Calculated properties

formula	symmetry	system	functional	remark	result
OH-terminated SiO2(101) (α-cristobalite, single silanols, 4.9 OH nm⁻²)	-	etch step (*O)3SiCl + HF(g) → (*O)3SiF + HCl(g) (HF replacing Cl), 1.63 nm² cell	r2SCAN+rVV10	-	top of the slab's occupied states relative to vacuum at the end of the step, with any evolved gas removed -8.21 eV; lowest unoccupied eigenvalue of the reacted slab, referenced to the vacuum level, with no gas-phase products present -1.52 eV; Δμ_⊥ per cell (outward positive, post-step minus pre-step surface, any gas product gone) 0.07 e Å
reaction Ru(C6H6)(chd)* → Ru(cyclo[CH2CHCHCHCHCH])(C6H6)* + H* on Al-terminated RuAl(100)	-	chd: 1,3-cyclohexadiene	harmonic transition-state theory on optB88-vdW//rev-vdW-DF2	the same calculation in rev-vdW-DF2 missed its lab check on barriers; the barrier may be too low, as DFT didn't follow the whole path	log10 of the forward rate constant in s⁻¹ at 200 °C 4.9; log10 of the forward rate constant in s⁻¹ at 300 °C 6.1; log10 of the forward rate constant in s⁻¹ at 400 °C 6.9; log10 of the reverse rate constant in s⁻¹ at 300 °C, per site at unit coverages -6.9; log₁₀ of the surface reaction probability per collision from the gas phase at 300 °C -5.0
amorphous mixed oxide of indium, gallium and zinc in the atomic proportions 5:1:6	-	O atom (neighbours Zn at 1.91 Å (which has 4 O), Zn at 1.91 Å (4 O), In at 2.04 Å (5 O)), defect-free, quenched sample 3, 1 eV broadening, energy scale calibrated to ZnO's measured peak	LAK with a full core hole on r2SCAN geometries	such values missed their lab check; a learned potential made the glass	O K-edge XANES onset energy at σ = 0.25 Mb 531.50 eV; O K-edge XAS intensity-weighted average energy (IWAE, 528–548 eV) 538.37 eV; O K-edge XANES peak energy (peak 1 of 2) 533.7 eV; energy position of oxygen K-edge XANES peak 2 of 2 544.5 eV
zinc blende InP	F-43m	substitutional O on the P site (O_P), net spin 0 μB at charge +1 and 1 μB at charge 0	r²SCAN	such values missed their lab check	Franck–Condon energy E_FC in final charge state +1, from the ground-state geometry of initial charge state 0 0.11 eV; Huang–Rhys factor for lattice relaxation after the charge-state change 0 → +1, evaluated in charge state +1 4.8; effective phonon energy ħΩ in charge state +1, along the +1/0 configuration coordinate 20 meV; Franck–Condon energy E_FC in final charge state 0, from the ground-state geometry of initial charge state +1 0.11 eV; Huang–Rhys factor for lattice relaxation after the charge-state change +1 → 0, evaluated in charge state 0 4.6; effective phonon energy ħΩ in charge state 0, along the +1/0 configuration coordinate 20 meV
Ca and Ta co-doped wurtzite GaN (16.7% and 8.33% of cation sites, respectively)	-	stress-free, one quasi-random Ga36Ca8Ta4N48 cell	LDA	not checked against measurements	kt2 (electromechanical coupling) 4.5 %
CaF2	Fm-3m	N on F's site	DD-RSH-CAM	-	shortest N–Ca bond length, q = -2 2.18 Å; distance of the N atom from the lattice site, charge -2 0.00 Å
loss of one H atom from adsorbed CNH2 to the Mo(110) surface, leaving CNH* and H*	-	-	harmonic transition-state theory on r2SCAN+rVV10//rev-vdW-DF2	the same calculation in rev-vdW-DF2 missed its lab check on barriers	log10 of the forward rate constant in s⁻¹ at 200 °C 3.3; log10 of the forward rate constant in s⁻¹ at 300 °C 5.0; log10 of the forward rate constant in s⁻¹ at 400 °C 6.3; log10 of the reverse rate constant in s⁻¹ at 300 °C, per site at unit coverages -3.1
amorphous mixed oxide of indium, gallium and zinc in the atomic proportions 2:1:1	-	O atom (bonded to 1 In and 3 Zn; 3.12 Å from the defect) (the lower in shift of 2 such) at interstitial H (charge -1; as H on metal; nearest metals Zn at 1.6 Å, In at 2.1 Å, Ga at 2.7 Å, Zn at 2.8 Å and In at 3.2 Å)	r²SCAN	not checked against measurements; a learned potential made the glass; usually not the lowest form at this charge; without the cell's charged background, about 0.2 eV higher per unit of positive charge; with the core hole its sign may differ	initial-state O 1s core-level shift (CLS) from the mean O binding energy in the defect-free film 0.01 eV; initial-state ΔBE(O 1s) vs. the same atom without the defect -0.08 eV
saddle point of the gas-phase HF + SiH(OSiH3)3 → H2 + SiF(OSiH3)3 reaction	-	singlet path; second reactant: a molecular model of a hydride; surface modeled: silica	ωB97X-D3(BJ)	-	modulus of the imaginary frequency ω‡ 944 cm-1; length of the additional H-Si bond between the two reactants 1.79 Å; H–Si Mayer BO (additional inter-reactant bond) 0.21; Hirshfeld charge of the first reactant fragment -0.07 e
Ru(0001) (clean surface)	-	reaction Ru(PhEt)(Et-chd) → Ru(PhEt)* + Et-chd* (Ru(PhEt)(Et-chd) = (1-ethyl-1,4-cyclohexadiene)(ethylbenzene)ruthenium) at a full inhibitor layer of trimethoxy(propyl)silane (bound by Si(nPr)(OMe)3 → SiC6H15O3* + ½ H2; 1.9 per nm²), 1.57 nm² cell, gas at 10 Pa	transition-state theory on r2SCAN+rVV10	not checked against measurements; a higher saddle may lie on the way; a spectator ligand has slipped on or left its metal; from a constrained structure, not a true saddle; the inhibitors move aside, over an unknown barrier; with estimated vibrations	base-10 logarithm of the reverse rate coefficient in s⁻¹ at 250 °C -1.2
non-crystalline Al2O3 with 7.2 surface OH groups per square nanometer	-	HfI4 adsorbed, 1.11 nm² cell, gas at 10 Pa	transition-state theory on ωB97M-V//r2SCAN+rVV10	not checked against measurements; includes a surface proton's move; one patch of a glass that a learned potential made; the slab has a lower form	log10(θ) at adsorption-desorption equilibrium for the intact molecule, 250 °C, reactions ignored 0.0
Cl-terminated Si0.5Ge0.5(100)-(2×1) (one Cl per dimer atom)	-	SiH2Cl2 adsorbed, 1.22 nm² cell	rev-vdW-DF2//r2SCAN+rVV10	not checked against measurements; one random arrangement of the alloy	E_ads of the molecule (negative = bound) -0.23 eV